DFT results

At the r2SCAN+rVV10 with HSE06 band edges level, hexagonal ZnO(11-20) with an α-BiTaO4(010) overlayer shows a hole barrier from BiTaO4 into ZnO of -0.740 eV and an electron barrier from ZnO into BiTaO4 of 0.952 eV. At the r2SCAN+rVV10 with HSE06 band edges level, a bcc Ta(110) contact to rhombohedral Ga2O3(01-12), fit 2 (remark: this method failed a lab check: a barrier's change between two metals on one substrate) shows an n-type Schottky barrier of 0.282 eV and a p-type Schottky barrier of 4.35 eV. According to r2SCAN+rVV10, Cmc21 SrBi2Ta2O9(100) on I-42d ZnGeAs2(100) has an interfacial work of separation of 1.28 J/m², a shortest interfacial contact distance of 1.81 Å and an interfacial dipole of 0.682 eV. At the r2SCAN+rVV10 level, the fcc Au(111)/WC-type ZrTe(11-20) interface shows an interfacial work of separation of 1.78 J/m², a shortest interfacial contact distance of 2.74 Å and a contact potential of 1.57 eV.